First-principles data

## Sb<sub>4</sub>SSe<sub>5</sub>, two-dimensional structure
TPSS results
electron affinity (EA): 4.83 eV

## SnGe<sub>3</sub> (P3m1, #156), (11-20) facet, 8.3 Å film, hydrogen-capped
DFT (r2SCAN) results
electron affinity (EA): 3.38 eV

## GaS (R-3m, #166), two-dimensional structure, 1 layer
PBE0@PBE results
electron affinity (EA): 3.11 eV

## SrCa<sub>2</sub>F<sub>6</sub>, (110)-oriented film, about 10 Å thick ({111} on the underlying cubic axes), with H for the outermost F
DFT-PBE results
electron affinity (EA): 1.30 eV

## CsPbBr<sub>3</sub> (Pnma, #62), (010) facet, 4.5 Å film
HSE06@PBE results
electron affinity (EA): 2.35 eV

## In<sub>2</sub>SeS (R3m, #160), two-dimensional structure, 1 layer
BLYP+D3 results
remark: doubtful
electron affinity (EA): 4.56 eV

## Sc<sub>3</sub>AlN<sub>4</sub> (R-3m, #166), (11-20) facet, 4.6 Å film
optB88-vdW results
electron affinity (EA): 3.62 eV

## MgS, (001)-oriented film, about 10 Å thick, with Sr for the outermost Mg
DFT-PBEsol results
remark: doubtful
electron affinity (EA): 2.69 eV

## SnSiGe<sub>2</sub> (I-42d, #122), (110) facet, 6.3 Å film, hydrogen-capped
HSE06@PBE results
electron affinity (EA): 3.03 eV

## GaAlP<sub>2</sub> (R3m, #160), (11-20) facet, 5.8 Å film
DFT-PBE results
electron affinity (EA): 5.19 eV

## YSc<sub>2</sub>InN<sub>4</sub> (I4/mmm, #139), (100) facet, 9.3 Å film
RPBE results
electron affinity (EA): 2.28 eV

## Na<sub>3</sub>Cl<sub>2</sub>Br (I4/mmm, #139), (110) facet, 8.6 Å film
DFT-PBEsol results
electron affinity (EA): 1.86 eV

## B<sub>2</sub>NP (P3m1, #156), (11-20) facet, 7.2 Å film
HSE06@PBE results
electron affinity (EA): 3.40 eV

## YCl<sub>3</sub> (C2/m, #12), two-dimensional structure, 1 layer
r2SCAN+D3(BJ) results
electron affinity (EA): 3.16 eV

## stibnite Sb<sub>2</sub>S<sub>3</sub> (Pnma, #62), two-dimensional structure, 1 layer
HSE06@PBE results
electron affinity (EA): 3.84 eV

## rhombohedral WS<sub>2</sub>, two-dimensional structure, 5 layers
rev-vdW-DF2 results
remark: doubtful
electron affinity (EA): 4.06 eV

## Cd<sub>2</sub>PI (P3m1, #156), (11-20) facet, 8.7 Å film
DFT (r2SCAN) results
electron affinity (EA): 3.77 eV

## GeCrTe<sub>3</sub> (R-3, #148), two-dimensional structure, 2 layers
LDA+U results
electron affinity (EA): 4.86 eV

## PbCaH<sub>4</sub> (Pmn2<sub>1</sub>, #31), (100) facet, 9.0 Å film
DFT-PBE results
electron affinity (EA): 2.35 eV

## GaAl<sub>3</sub>PSb<sub>3</sub> (Cm, #8), (010) facet, 6.3 Å film
hybrid DFT (HSE06) results
remark: doubtful: the step to a band edge, which was taken from another method's bands, may not hold here
electron affinity (EA): 4.86 eV

## WSe<sub>2</sub>, two-dimensional structure
DFT (r2SCAN) results
electron affinity (EA): 3.69 eV

## MgZnO2, (110) film, about 8 Å thick ({100} on the underlying cubic axes), with Sn for the outermost Zn
DFT-PBE results
electron affinity (EA): 2.57 eV

## anatase-type ZrO<sub>2</sub>, (110) facet, 7.1 Å film
DFT-PBE results
electron affinity (EA): 2.61 eV
experiment: ZrO2 (phase not stated): electron affinity 2.07 eV

## 4H-SiC (P63mc), (10-10) surface, 10.7 Å film, hydrogen-capped
DFT (LDA) results
electron affinity (EA): 2.60 eV

## O3-NaCoO<sub>2</sub> (R-3m, #166), (11-20) facet, 7.2 Å film
DFT (r2SCAN) results
electron affinity (EA): 3.21 eV

## Cs<sub>3</sub>BrI<sub>2</sub> (P4/mmm, #123), (110) facet, 6.3 Å film
RPBE results
electron affinity (EA): 1.25 eV

## SnSi<sub>5</sub>C<sub>6</sub> (P31m, #157), (10-10) facet, 14.3 Å film
hybrid DFT (HSE06) results
electron affinity (EA): 3.79 eV

## wurtzite InP, (10-10) facet, 7.2 Å film
DFT-PBEsol results
electron affinity (EA): 4.01 eV
experiment: InP (F-43m): electron affinity 4.4 eV (approximate value)

## β-Si<sub>3</sub>N<sub>4</sub>, (0001) facet, 4.4 Å film
DFT-PBE results
electron affinity (EA): 4.62 eV
experiment: Si3N4 (amorphous): electron affinity 2 eV

## SnSSe (Cm, #8), two-dimensional structure, 2 layers
PBE+D3 results
remark: doubtful
electron affinity (EA): 5.46 eV

## BeGePAs (R3m, #160), (11-20) facet, 9.5 Å film
DFT-PBE results
electron affinity (EA): 4.93 eV

## PbSe, (110)-oriented film, about 13 Å thick, with Ge for the outermost Pb
DFT (LDA) results
electron affinity (EA): 4.99 eV